First-principles data

| crystal | functional | remark | result |
|---|---|---|---|
| crystalline ZrN on amorphous Al2O3 with 7 O/nm² between them | r2SCAN meta-GGA | a learned potential made the glass | work function of the metal surface exposed by separating the interface 4.621 eV |
| NiRu on amorphous HfO2 | r2SCAN meta-GGA | a learned potential made the glass | work function of the metal surface exposed by separating the interface 4.427 eV; work of adhesion W_ad for rigid separation 1.907 J/m² |
| crystalline V3TaN4 gate electrode on ZrO2, with 2 interfacial O atoms per nm² | r2SCAN meta-GGA | a learned potential made the glass | work function of the metal surface exposed by separating the interface 4.756 eV; work of adhesion W_ad for rigid separation 3.452 J/m² |
| AlMo gate electrode on HfO2 | r2SCAN meta-GGA | a learned potential made the glass | work function of the metal surface exposed by separating the interface 4.134 eV; work of adhesion W_ad for rigid separation 2.128 J/m² |
| MoOs on amorphous HfO2 | r2SCAN meta-GGA | a learned potential made the glass | work function of the metal surface exposed by separating the interface 4.126 eV; work of adhesion W_ad for rigid separation 2.697 J/m² |
| crystalline TaWN2 on amorphous Al2O3 with 2 O/nm² between them | r2SCAN meta-GGA | a learned potential made the glass | work function of the metal surface exposed by separating the interface 5.456 eV; work of adhesion W_ad for rigid separation 1.523 J/m² |
| crystalline IrZn gate electrode on ZrO2, with 7 interfacial O atoms per nm² | r2SCAN meta-GGA | a learned potential made the glass | work function of the metal surface exposed by separating the interface 5.181 eV; work of adhesion W_ad for rigid separation 2.804 J/m² |
| crystalline TaWC2 gate electrode on Al2O3, with 7 interfacial O atoms per nm² | r2SCAN meta-GGA | a learned potential made the glass | work function of the metal surface exposed by separating the interface 5.281 eV |
| crystalline Ti3Os gate electrode on HfO2, with 4.5 interfacial O atoms per nm² | r2SCAN meta-GGA | a learned potential made the glass | work function of the metal surface exposed by separating the interface 4.224 eV; work of adhesion W_ad for rigid separation 4.007 J/m² |
| crystalline Ti3Pt on amorphous HfO2 with 2 O/nm² between them | r2SCAN meta-GGA | a learned potential made the glass | work function of the metal surface exposed by separating the interface 3.891 eV; work of adhesion W_ad for rigid separation 4.227 J/m² |
| largely disordered Mg gate electrode on HfSiO4, with 4.5 interfacial O atoms per nm² | r2SCAN meta-GGA | a learned potential made the glass | work function of the metal surface exposed by separating the interface 3.494 eV |
| crystalline HfTaN2 gate electrode on Al2O3 | r2SCAN meta-GGA | a learned potential made the glass | work function of the metal surface exposed by separating the interface 4.398 eV; work of adhesion W_ad for rigid separation 1.095 J/m² |
| crystalline Nb3Hf gate electrode on ZrO2 | r2SCAN meta-GGA | a learned potential made the glass | work function of the metal surface exposed by separating the interface 4.278 eV; work of adhesion W_ad for rigid separation 3.611 J/m² |
| crystalline IrPt gate electrode on ZrO2, with 7 interfacial O atoms per nm² | r2SCAN meta-GGA | a learned potential made the glass | work function of the metal surface exposed by separating the interface 6.744 eV; work of adhesion W_ad for rigid separation 1.984 J/m² |
| crystalline MoTiC2 gate electrode on ZrO2, with 4.5 interfacial O atoms per nm² | r2SCAN meta-GGA | a learned potential made the glass | work function of the metal surface exposed by separating the interface 5.232 eV |
| Ti3Bi on amorphous ZrO2 | r2SCAN meta-GGA | a learned potential made the glass | work function of the metal surface exposed by separating the interface 3.482 eV; work of adhesion W_ad for rigid separation 2.109 J/m² |
| crystalline W3Ta gate electrode on ZrO2, with 2 interfacial O atoms per nm² | r2SCAN meta-GGA | a learned potential made the glass | work function of the metal surface exposed by separating the interface 4.751 eV; work of adhesion W_ad for rigid separation 4.101 J/m² |
| crystalline Mo3NbC4 gate electrode on ZrO2, with 7 interfacial O atoms per nm² | r2SCAN meta-GGA | a learned potential made the glass | work function of the metal surface exposed by separating the interface 5.807 eV |
| V3Ru on amorphous HfO2 | r2SCAN meta-GGA | a learned potential made the glass | work function of the metal surface exposed by separating the interface 3.902 eV; work of adhesion W_ad for rigid separation 3.340 J/m² |
| largely disordered Sr gate electrode on Al2O3, with 4.5 interfacial O atoms per nm² | r2SCAN meta-GGA | a learned potential made the glass | work function of the metal surface exposed by separating the interface 2.787 eV |
| IrNb gate electrode on HfO2 | r2SCAN meta-GGA | a learned potential made the glass | work function of the metal surface exposed by separating the interface 3.865 eV; work of adhesion W_ad for rigid separation 3.324 J/m² |
| crystalline AlTi on amorphous HfO2 with 4.5 O/nm² between them | r2SCAN meta-GGA | a learned potential made the glass | work function of the metal surface exposed by separating the interface 4.281 eV; work of adhesion W_ad for rigid separation 3.157 J/m² |
| PtRu on amorphous HfO2 | r2SCAN meta-GGA | a learned potential made the glass | work function of the metal surface exposed by separating the interface 4.993 eV; work of adhesion W_ad for rigid separation 1.785 J/m² |
| crystalline Rh3Nb gate electrode on ZrO2, with 2 interfacial O atoms per nm² | r2SCAN meta-GGA | a learned potential made the glass | work function of the metal surface exposed by separating the interface 5.018 eV; work of adhesion W_ad for rigid separation 3.624 J/m² |